## unmodified aluminum (111), ordered monolayer of the phosphonic acid C18H39O3P (R-PO(OH)2 → RPO3H* + ½ H2, R = octadecyl), 3.63 molecules per nm², 1 per cell
rev-vdW-DF2 results
remark: not checked against measurements; a thicker slab binds a little more weakly
per-molecule reaction energy ΔE_r (from the uncoated surface and gaseous reactant, ΔE_r < 0 favorable): -3.96 eV
area-normalised energy of reaction between the uncoated substrate and the vapour (negative when exothermic): -14.4 eV/nm²

## baddeleyite (zirconia), complex of substitutional Al on the Zr site and substitutional C on the O site, charge +2, spin 1/2, on the O site with 3 Zr at a mean 2.09 Å, about C1 symmetry, nucleus: Zr with 7 O at 2.03 to 2.36 Å, 3.41 Å from the atom with the most spin
r²SCAN on HSE06 geometries results
remark: the isotropic part is numerically unsure by about 3 MHz; the isotropic part lacks core polarization; in a test radical the isotropic part was over 25% off the all-electron value
⁹¹Zr isotropic hyperfine coupling constant: -5.68 MHz

## zinc-blende ZnSe (F-43m), substitutional C on the Se site, charge -2, no free-carrier scattering, 1e20 defects/cm³
r²SCAN + T-matrix and Boltzmann transport results
remark: this method missed its lab check on dopants that give free carriers; the defect's scattering is probably a little low
LTC at 300 K with a 20 nm boundary MFP: 3.31 W/mK
LTC at 300 K with a 100 nm boundary MFP: 6.26 W/mK
LTC at 300 K with a 1000 nm boundary MFP: 10.5 W/mK

## amorphous oxide of Ga and Zn in the atomic ratio 5:1, Zn atom (bonded to 4 O; 3.04 Å from the defect) at interstitial H (charge +1; as a hydroxyl; nearest metals Ga at 2.4 Å, Ga at 2.5 Å, Ga at 2.5 Å, Zn at 3.0 Å and Ga at 3.1 Å)
r2SCAN results
remark: such values missed their lab check; a learned potential made the glass
⁶⁷Zn NQCC (C_Q): 16.1 MHz
η_Q: 0.37

## scission of surface-bound CHCHCCHC into surface-bound CHCCHC and CH on Rh(100)
rev-vdW-DF2 results
remark: this method missed its lab check
barrier height from the adsorbed reactant to the transition state: 0.96 eV

## the reaction CHOH* → HCO* + H* on Ir(100)
rev-vdW-DF2 results
remark: not checked against measurements
ΔE_r (each adsorbed species calculated separately): -0.55 eV

## tetragonal tungsten disilicide (WSi2) (I4/mmm), one F atom captured by the W monovacancy
r2SCAN results
remark: not checked against measurements
base-10 logarithm of the number of vacancies per host atom needed to bind half of the fluorine atoms at 100 °C: -62.3
base-10 logarithm of the number of vacancies per host atom needed to bind half of the fluorine atoms at 400 °C: -34.6
base-10 logarithm of the number of vacancies per host atom needed to bind half of the fluorine atoms at 800 °C: -21.7

## indium at the Σ13 (510)[001] symmetric tilt boundary of face-centered cubic Cu, substituting for Cu 1.9 Å from the boundary plane, one solute atom per 0.98 nm²
r2SCAN results
remark: this method missed its lab check
segregation energy from substitutional solution in bulk copper (negative when the solute is bound): -0.36 eV

## amorphous In-Zn oxide (In:Zn = 5:1), In atom (bonded to 5 O; to 6 O without the defect; 3.08 Å from the defect) at interstitial H (charge -1; as a hydroxyl; nearest metals In at 2.6 Å, In at 2.7 Å, In at 2.7 Å, In at 3.0 Å and In at 3.1 Å)
HSE06 on r²SCAN geometries results
remark: such values missed their lab check, which had only other elements; a learned potential made the glass; it may ionize in a larger cell; metals trap two of the electrons, and in HSE06 such forms are almost never as stable as charge +1; includes a lasting rearrangement of the glass; the sign means little, as η is near 1
¹¹⁵In NQCC (C_Q): 193 MHz

## clean GaAs(001) with α-type c(4×4) reconstruction, reaction Si2H6(g) → SiH3* + SiH3* (dissociative adsorption; SiH3 goes to the Ga atom and SiH3 to the As atom) at the two atoms of one dimer (bare Ga and bare As), the dimer is the middle one of its block, 1.28 nm² cell
r²SCAN+rVV10 results
remark: this method missed its lab check on barriers
barrier height referenced to the adsorbed state: 1.20 eV
E_TS relative to separated reactants: 0.66 eV
ΔE‡_rev: 1.56 eV
overall barrier height, largest energy difference between any state and a later, higher one: 1.20 eV

## alpha-alumina (R-3c), Mo in an interstitial position, charge +1, spin 1/2, about Ci symmetry, nucleus: Al with 6 O at 1.84 to 1.98 Å, 3.69 Å from the atom with the most spin, mean of 2 alike
HSE06 results
remark: the isotropic part lacks core polarization
principal ²⁷Al hyperfine coupling of smallest magnitude: 2.55 MHz
intermediate-magnitude principal value of the ²⁷Al hyperfine tensor: 2.62 MHz
largest-magnitude principal component of A(²⁷Al): 4.23 MHz

## gas-phase conversion of GeH4 to GeH3NHC(CH3)3 via protonolysis by (CH3)3CNH2 with release of H2
transition-state theory with Eckart tunneling on PW6B95-D3(BJ)//ωB97X-D3(BJ) results
remark: the same calculation in ωB97M-V missed its lab check on rates
log10 of the high-pressure-limit rate constant (cm³ molecule⁻¹ s⁻¹) at 100 °C: -40.4
log10 of the high-pressure-limit rate constant (cm³ molecule⁻¹ s⁻¹) at 200 °C: -34.8
log10 of the high-pressure-limit rate constant (cm³ molecule⁻¹ s⁻¹) at 300 °C: -31.1
log10 of the high-pressure-limit rate constant (cm³ molecule⁻¹ s⁻¹) at 400 °C: -28.4